Simulation summary

| formula | space group | case | method | remark | result |
|---|---|---|---|---|---|
| SiMe3(NEt2) adsorbed on bare Co(0001) | - | coverage 0.68 per nm², intact | rev-vdW-DF2 | the same calculation in r2SCAN+rVV10 missed its lab check; at best metastable, as a reacted form is lower in r2SCAN+rVV10 | adsorption energy, negative when adsorption is favourable -0.81 eV |
| scandium–palladium neutral-atom pair in isolation | - | lowest electronic state found, relative to the separate atoms | scalar-relativistic ωB97M-V | not checked against measurements | interatomic potential at 1.2 Å 43.06 eV; interatomic potential at 1.3 Å 26.09 eV; interatomic potential at 1.4 Å 15.21 eV; interatomic potential at 1.5 Å 8.389 eV; interatomic potential at 1.6 Å 4.184 eV; interatomic potential at 1.8 Å 0.116 eV |
| Si-doped Σ11 (113)[1-10] symmetric tilt grain boundary in fcc Rh | - | substituting on the most open Rh site, one solute atom per 0.84 nm² | r²SCAN | this method missed its lab check | energy of the segregated solute minus that of the solute on a substitutional site in bulk Rh 0.15 eV |
| BN adsorbed on Ru/Si-terminated CsCl-type RuSi(110) | - | - | rev-vdW-DF2 | this method missed its lab check; the surface itself rearranges | formation energy referenced to gas-phase BH3, NH3 and H2 -0.31 eV |
| the gas-phase dissociation ClO2F → ClOF + O | - | - | B2GP-PLYP-D3(BJ)//ωB97X-D3(BJ) | not checked against measurements | D_0 2.96 eV |
| dipolar dissociation (DD) channel e⁻ + HfCl2(NH2) → Cl⁻ + [HfCl(NH2)]⁺ + e⁻ (gas phase) | - | - | r2SCAN-D4//ωB97X-D3(BJ) | not checked against measurements | thermodynamic threshold (T = 0 K) 8.62 eV |
| adsorbate-free CoSi2(111) cut to expose an intact Si-Co-Si sandwich layer | - | Cl atom (in Cl5Si2; bonded to Si; one of 5 alike) of reacted Si2Cl6 (split into Cl5Si2 (on Co) and Cl (on Co and Si)), coverage 0.91 per nm² | PBEsol ΔSCF on r2SCAN+rVV10 geometries | not checked against measurements; other products may be lower; a charge-transfer final state, so the main line may lie higher | Cl 2p3/2 CLS vs. Si-bonded Cl in gas-phase Si2Cl6 (WF of the adsorbate-free surface added) -2.10 eV |
| reaction Ta(N(CH3)2)5* + H* → Ta(N(CH3)2)4* + HN(CH3)2* on Al-terminated Al3Ta(110) | - | - | r2SCAN+rVV10//rev-vdW-DF2 | the same calculation in rev-vdW-DF2 missed its lab check; the saddle is only one stage's, and another may be higher; a lower minimum lies just before the saddle; DFT didn't follow the whole path | ETS − EIS, with the reactants adsorbed separately as the initial state 0.79 eV |
| electron-induced cleavage of a free Mo(CO)2 molecule into neutral Mo(CO), the CO⁺ fragment ion and 2 outgoing electrons | - | - | B2GP-PLYP-D3(BJ)//ωB97X-D3(BJ) | not checked against measurements; a ground state's spin is unsure | thermodynamic threshold (T = 0 K) 16.18 eV |
| antipolar orthorhombic (Pbca) ZrO2 with La on 6.25% of the cation sites and Ta on 6.25% of the cation sites | - | stress-free, one quasi-random Zr28La2Ta2O64 cell | HSE06 on r2SCAN+rVV10 geometries | not checked against measurements | shift of the highest occupied level from its position in the polar Pca2_1 phase, using anion alignment -0.05 eV; conduction band minimum relative to that of the polar Pca21 phase (aligned at the anions) -0.15 eV |
| YIrSi | Pnma | r2SCAN structure, axes b < a < c | GGA-PBEsol | - | ballistic-limit conductance per cross-sectional area, current crossing the (001) plane 0.250 ×10¹⁵ S/m²; ballistic-limit conductance per cross-sectional area, current crossing the (100) plane 0.246 ×10¹⁵ S/m²; ballistic-limit conductance per cross-sectional area, current crossing the (010) plane 0.323 ×10¹⁵ S/m²; ballistic-limit conductance per cross-sectional area, current crossing the (110) plane 0.309 ×10¹⁵ S/m²; ballistic-limit conductance per cross-sectional area, current crossing the (101) plane 0.248 ×10¹⁵ S/m²; ballistic-limit conductance per cross-sectional area, current crossing the (011) plane 0.330 ×10¹⁵ S/m² |
| InGaZnO4 in a low-density amorphous state at 4.75 g/cm³ | - | Ga atom (bonded to 4 O; 3.74 Å from the defect) at an O vacancy holding two H (charge +2; as one H on metal and a hydroxyl; the missing O was bonded to 1 In, 1 Ga and 1 Zn; nearest metals Ga at 1.8 Å, In at 2.1 Å, Zn at 2.6 Å, Ga at 3.1 Å and Zn at 3.8 Å) | r²SCAN | not checked against measurements; a learned potential made the glass; without the cell's charged background, about 0.2 eV higher per unit of positive charge; with the core hole its sign may differ | Ga 1s binding energy shift without final-state effects, relative to the Ga average in the defect-free film -0.71 eV; change in the atom's initial-state Ga 1s binding energy on introducing the defect -0.01 eV |
| gaseous GaFI2 | - | name: fluorodiiodogallium | B2GP-PLYP-D3(BJ)//ωB97X-D3(BJ) | - | vertical ionization energy 10.00 eV |
| α-GaN | - | zinc incorporated on the gallium sublattice, charge 0, spin 1/2, about Cs symmetry, nucleus: Ga with 4 N at 1.93 to 1.95 Å, 1.94 Å from the atom with the most spin, mean of 2 alike | r2SCAN on HSE06 geometries | the isotropic part lacks core polarization; in a test radical the isotropic part was over 25% off the all-electron value | Fermi contact term for ⁶⁹Ga -66.0 MHz; ⁶⁹Ga anisotropic hyperfine parameter b (A∥ = a + 2b) 1.67 MHz |
| Si3N4 | - | Si primary knock-on atom (PKA), β-Si3N4 structure, bonded to 4 N, 182-atom cell at 0 K, kicked along [-0.23 -0.31 0.54 1], 41° from pointing at a bonded neighbour, on a line that passes 0.8 Å from the N atom 3.8 Å ahead, one trajectory after a recoil of 56.3 eV | r²SCAN | not checked against measurements | maximum potential energy along the trajectory relative to the perfect crystal 41.44 eV |
| amorphous In-Ga-Zn-O (In:Ga:Zn = 10:1:1) | - | O atom (bonded to 3 In; 3.94 Å from the defect) at interstitial H (charge -1; as H on metal; nearest metals In at 1.9 Å, In at 2.2 Å, In at 2.6 Å, In at 3.2 Å and In at 3.3 Å) | r²SCAN | not checked against measurements; a learned potential made the glass; usually not the lowest form at this charge; without the cell's charged background, about 0.2 eV higher per unit of positive charge; with the core hole its sign may differ | O 1s binding energy shift without final-state effects, relative to the O average in the defect-free film -0.18 eV; change in the atom's initial-state O 1s binding energy on introducing the defect -0.16 eV |
| a shorted capacitor of polar (Pca21) Hf0.5Zr0.5O2 (001) between Mo(110) electrodes | - | 8 cation planes thick, ordered alloy, bcc Mo strained to fit the film, abrupt single-domain model, polarization counted from cubic fluorite, with 1/2 F added for each outermost cation at its top interface, polarized away from the top interface | LDA on r2SCAN+rVV10 geometries | not checked against measurements | change in electron barrier height at the top interface relative to the stoichiometric interface -0.21 eV |
| gas-phase reaction Si(NEt2)4 + H2O → Si(NEt2)3(OH) + HNEt2 | - | - | transition-state theory on ωB97M-V//PBE0-D3(BJ) | not checked against measurements; the barrier from the reactants' complex may be much higher | log10(k′/s⁻¹), with k′ the pseudo-first-order rate constant at 100 Pa co-reactant and 200 °C -11.4; log10(k′/s⁻¹), with k′ the pseudo-first-order rate constant at 100 Pa co-reactant and 300 °C -9.1; log10(k′/s⁻¹), with k′ the pseudo-first-order rate constant at 100 Pa co-reactant and 400 °C -7.5 |
| unsupported 8-cation-layer ZrO2 (100) slab cleaved from the tetragonal P42/nmc phase | - | indexed on a 3.6 × 3.6 × 5.2 Å cell, with 1 HF taken up on each face per 37 Å² cell | r2SCAN+rVV10 | not checked against measurements | cation interlayer relaxation Δd_1,2 vs. bulk (counted from the surface inward, top and bottom averaged) -18.1 %; cation interlayer relaxation Δd_2,3 vs. bulk (counted from the surface inward, top and bottom averaged) 13.6 %; cation interlayer relaxation Δd_3,4 vs. bulk (counted from the surface inward, top and bottom averaged) -8.1 %; cation interlayer relaxation Δd_4,5 vs. bulk (counted from the surface inward, top and bottom averaged) 7.9 % |
| gas-phase dissociative ionization e⁻ + PhPO3H2 → C6H6O2P⁺ (SMILES O=[P](O)c1ccccc1) + OH + 2 e⁻ | - | parent molecule: phenylphosphonic acid | ωB97M-V//ωB97X-D3(BJ) | not checked against measurements | thermodynamic threshold (T = 0 K) 11.92 eV |
| an isolated pair of neutral Al and S atoms | - | lowest electronic state found, relative to the separate atoms | scalar-relativistic CCSD(T) | not checked against measurements | interatomic potential at 1.5 Å 3.077 eV; interatomic potential at 1.6 Å -0.080 eV; interatomic potential at 1.8 Å -3.197 eV |
| gas-phase dissociative electron attachment e⁻ + CH2(SiMe3)2 → (CH3)3SiCHSi(CH3)3 + H⁻ | - | parent molecule: bis(trimethylsilyl)methane | B2GP-PLYP-D3(BJ)//ωB97X-D3(BJ) | not checked against measurements | thermodynamic threshold (T = 0 K) 3.59 eV |
| As on the Si site at the (113) twin boundary in C54 TiSi2 | - | one solute atom per 0.72 nm², with a the shortest axis and c the longest | RPBE | not checked against measurements; the fracture surfaces are metastable | Rice-Wang ΔW_sep per solute, most favorable free-surface site on either side of the fracture (< 0 embrittling) -0.97 eV |
| methylated a-SiO2 (SiOCH model) with 2.8 Si-CH3 and 1.4 OH per nm² | - | inhibitor layer of aniline (bound by aniline → C6H6N* + H*, opening a bond of the surface), 1.45 nm² cell | ωB97M-V//r2SCAN+rVV10 | r2SCAN+rVV10 missed its lab check on layers' densities and losses; one patch of a glass that a learned potential made; sensitive to the site; the slab may have a lower form; this layer may not form | saturation uptake per unit area, until sites run out or further molecules gain over 0.8 eV less than the first 4.1 molecules per nm² |
| monoclinic HfO2 | - | complex formed by silicon incorporated on the hafnium sublattice and a missing oxygen atom, charge 0, on the O site with 3 Hf at 2.04 to 2.14 Å | r²SCAN | such values missed their lab check | defect-induced change in the 1s binding energy of one oxygen atom 5.1 Å from the center of the defect (initial-state model, relative to the perfect crystal) 0.39 eV |
| pseudomorphic Nb on Rh(111) | - | 2 monolayers | r2SCAN+rVV10 | the slab's magnetism may be an artefact | work function 5.32 eV; minimum interatomic distance between the first monolayer and substrate Rh 2.74 Å; Bader charge q per atom, first atomic layer 0.41 e; unsigned Hirshfeld spin moment per atom in the outermost layer 0.00 μ_B; surface d-band center vs. EF, top layer 0.93 eV |
| HF on β-Mo2N(001) with both Mo and N atoms in the terminating layer | - | - | r2SCAN+rVV10//rev-vdW-DF2 | the same calculation in rev-vdW-DF2 missed its lab check | surface binding energy of the adsorbate, Eb (negative if bound) -0.60 eV |
| gaseous BMeF | - | name: fluoro(methyl)boron | B2GP-PLYP-D3(BJ)//ωB97X-D3(BJ) | not checked against measurements | vertical ionization energy 8.40 eV; E(neutral) − E(anion) with both at the neutral equilibrium geometry 0.03 eV; EA_adiab 0.24 eV; VDE of the anion 0.52 eV |
| anatase TiO2:Al (2 Al replacing Ti, 1 O vacancy, 12-formula-unit cell) | - | lowest arrangement found, stress-free, space group C2/m, the ideal anatase cell's axes a ≤ b | GGA-PBEsol | the same calculation in r2SCAN+rVV10 missed its lab check | a-axis soft-mode frequency 159 cm⁻¹; soft phonon frequency for polarization along b 126 cm⁻¹; frequency of the soft mode polarized along c 327 cm⁻¹; ratio of the soft-mode dielectric strength to the ionic permittivity along a 0.19; relative contribution of the soft mode to the lattice dielectric constant along b 0.26; c-axis soft-mode contribution normalized to the c-axis ionic dielectric constant 0.11 |
| the reaction C2* → 2 C* on Ru(0001) precovered with 11.8 F per nm² | - | 1.02 nm² cell | rev-vdW-DF2 | the barrier may be too high, as the path starts above the reactants' lowest state | carbon–carbon distance in the transition structure (bond being broken) 1.99 Å; absolute value of the transition-state imaginary frequency, frozen slab 412 cm⁻¹; net QTAIM charge on the adsorbate in the transition state -0.74 e; zero-point vibrational energy correction to the forward reaction barrier -0.07 eV |
| amorphous In-Ga-Zn oxide (In:Ga:Zn = 1:3:2) | - | Zn atom (neighbours O at 1.88, 1.95, 2.03 and 2.05 Å; nearest metal Zn at 2.79 Å; 4.51 Å from the defect) at an O vacancy (charge +1; the missing O was bonded to 3 Ga; nearest metals Ga at 1.7 Å, Ga at 1.7 Å, Zn at 3.1 Å, Ga at 3.3 Å and Zn at 3.3 Å) | LAK on r2SCAN geometries | a learned potential made the glass; this form is never the stable one in HSE06 | Ns↑ − Ns↓ in the atom's PAW sphere 0.002 electrons; spin-up minus spin-down p occupancy of the atom's PAW sphere 0.003 electrons; l = 2 spin population in the atom's PAW augmentation sphere 0.003 electrons |
| vanadium silicide (VSi2) | P6222 | free-standing (0001) nanofilm (thickness 0.42 nm), 2 atomic layers | r²SCAN | magnetic here, unlike the bulk, perhaps spuriously | maximum atomic magnetic moment 1.88 μ_B; lowest site magnetic moment (largest moment taken as positive) -1.88 μ_B; summed site magnetic moments Σm_i per 6-atom cell 0.00 μ_B |